monoclinic RbCsAgAu3P2 (Cm, No. 8) by r²SCAN => mean distance from Au to its 2 nearest neighbours 2.338 Å, mean distance from Ag to its 2 nearest neighbours 2.383 Å